Compound; Method; Remark; log10 of an upper bound on the high-pressure rate constant in s⁻¹ at 200 °C; log10 of an upper bound on the high-pressure rate constant in s⁻¹ at 300 °C; log10 of an upper bound on the high-pressure rate constant in s⁻¹ at 400 °C
gas-phase reaction AlF(OH)2 → AlF(OH) + OH; a collision-limit estimate on ωB97M(2)//PBE0-D3(BJ); not checked against measurements; -40.5; -30.3; -23.2